DFT results

| compound | symmetry | case | theory | remark | result |
|---|---|---|---|---|---|
| KNaTe | Pnma | Nd on Na's site | HSE06 | further charges may be stable; 4f levels left out | (+1/+2) defect level above the top of the valence band 2.16 eV; (+1/+2) defect level below the bottom of the conduction band 0.73 eV; (0/+1) defect level above the top of the valence band 2.86 eV; (0/+1) defect level below the bottom of the conduction band 0.03 eV |
| wurtzite AlSb | P6_3mc, no. 186 | Sb self-interstitial | r2SCAN+rVV10 with HSE06 band edges | - | (0/+1) defect level above the top of the valence band 0.33 eV; (0/+1) defect level below the bottom of the conduction band 1.31 eV; (−1/0) defect level above the top of the valence band 0.85 eV; (−1/0) defect level below the bottom of the conduction band 0.79 eV |